Within the study of doping limits (r2SCAN, against HSE06's band edges), orthorhombic In$_{2}$AlP$_{3}$ (Cmc2$_{1}$) is found to have a VBM-referenced Fermi energy at the hole-doping limit of -0.40 eV, an n-type doping limit below the CBM of -0.27 eV and a larger of the n-type and p-type doping limits of -0.27 eV.
Within DFT-HSE06, K2Ag8MnAl5F28 (P4/m) is found to have a theoretical energy gap of 3.1 eV.
A neutral O vacancy in LiV2O4 (Fd-3m) was studied in DFT-r2SCAN, where its ΔM$_{tot}$ per vacancy equals 2.01 Bohr magnetons.
Be3ReO3N2H (Pm) was studied in r2SCAN+rVV10, where its formation energy from the elements equals -1.9 eV/atom.
Within DFT-HSE06, Ge9Se16F4 (I-4) is found to have a theoretical direct band gap of 2.60 eV.
Nb4O5 (P42/nmc) was studied in DFT-r2SCAN, where its ρ equals 7.02 g cm⁻³, its formation energy with respect to competing phases equals 14 meV/atom and its cohesive energy per atom equals 6.85 eV/atom.
The (11$\bar{2}$0) facet of hexagonal YPd$_{2}$Ga (P6$_{3}$/mmc) was studied in DFT-PBEsol, where its specific surface energy equals 1.4 J m⁻².
orthorhombic Nd$_{2}$Se$_{3}$ (Pnma) was studied in DFT-HSE06 (remark: 4f levels left out), where its theoretical energy gap equals 0.9 eV. As measured, Nd2Se3 (I-43d) has a band gap of 1.6 eV.
Within DFT-PBEsol, tetragonal Ru$_{2}$TaSb (I4/mmm) is found to have a formation energy from the elements of -0.2 eV/atom.
monoclinic KSmP$_{2}$S$_{6}$ (P2$_{1}$) was studied in DFT-r2SCAN, where its volume per atom equals 24 Å3/atom.
rhombohedral Ag$_{3}$In$_{4}$O$_{8}$ (R$\bar{3}$m) was studied in HSEsol, where its net spin moment equals 0.1 μ_B/atom.
tetragonal CaCo$_{7}$Si$_{3}$ (I4/mmm) was studied in DFT-r2SCAN (remark: the magnetic order is undecided), where its largest atomic magnetic moment equals 2.23 Bohr magnetons, its spontaneous magnetization equals 0.04 T, its Fermi-level spin polarization magnitude equals 17 % and its energy gain of the FM state over the most stable alternative spin configuration equals -2 meV per magnetic atom.
The (211) facet of orthorhombic MgAl$_{2}$Te$_{3}$Se (Aem2) was studied in r2SCAN+rVV10, where its specific surface energy equals 0.5 J m⁻².
LuAG (Lu$_{3}$Al$_{5}$O$_{12}$) was studied in DFT-r2SCAN, where its volume per atom equals 11 Å3/atom.
Within r2SCANh, K2BaCuGaSi3 (Pmn21) is found to have a volume per atom of 28 Å3/atom.
trigonal HgMo$_{2}$Te$_{4}$ (P$\bar{3}$m1) was studied in r2SCAN+rVV10, where its ρ equals 8.08 g cm⁻³, its formation energy with respect to competing phases equals 18 meV/atom and its cohesive energy per atom equals 3.46 eV/atom.
cubic NbCo$_{4}$In (F$\bar{4}$3m) was studied in DFT-r2SCAN, where its formation energy from the elements equals 0.0 eV/atom.
Within DFT-r2SCAN, rhombohedral ordered In$_{1.5}$Al$_{0.5}$S$_{3}$ (R3) is found to have a formation energy from the elements of -0.8 eV/atom.
Within DFT-r2SCAN, monoclinic Ba$_{7}$Ir$_{2}$O$_{13}$ (C2) is found to have a K$_{0}$ of 75 GPa.
trigonal In$_{2}$Ti$_{3}$N$_{4}$ (P$\bar{3}$m1) was studied in DFT (LDA), where its ρ equals 6.46 g cm⁻³, its formation energy with respect to competing phases equals 77 meV/atom and its electronic density of states at the Fermi level N(E$_{F}$) equals 0.33 per eV per atom.
Within DFT-r2SCAN, monoclinic KIn$_{3}$Ta$_{3}$WO$_{12}$ (Cm) is found to have a ρ of 7.32 g cm⁻³, a cohesive energy per atom of 6.10 eV/atom and an electronic density of states at the Fermi level N(E$_{F}$) of 0.153 per eV per atom.
Within DFT-r2SCAN, tetragonal Fe$_{2}$GaB$_{2}$ (I4$_{1}$/amd) is found to have a volume per atom of 9 Å3/atom.
rhombohedral KBa$_{3}$CuTe$_{4}$ (R3m) was studied in r2SCANh, where its theoretical direct band gap equals 1.76 eV, its theoretical band gap in the presence of spin-orbit coupling equals 1.57 eV, its ρ equals 4.80 g cm⁻³ and its formation energy with respect to competing phases equals 52 meV/atom.
monoclinic RbY$_{3}$Hf$_{2}$O$_{9}$ (P2$_{1}$/m) was studied in DFT-PBEsol, where its volume per atom equals 14 Å3/atom.